| formula | space group | functional | mean nearest-neighbour (NN) distance of vanadium for a coordination number of 10 [Å] |
|---|---|---|---|
| CaVCrB6 | Imm2 | r2SCAN | 2.207 |